Computed values

Crystal, Symmetry, Case, Method, Surface energy [J/m^2]
Zn2GeSiAs4, I-4, (100) surface, r²SCAN, 0.84